* a-InGaZnO₄ (low density, 5.24 g/cc), O atom (bonded to 2 In, 1 Ga and 1 Zn at 1.93 to 2.22 Å), defect-free, quenched sample 5: LAK on r²SCAN geometries (remark: such values missed their lab check; a learned potential made the glass) ¹⁷O quadrupole coupling C_Q (eQV_zz/h) 2.62 MHz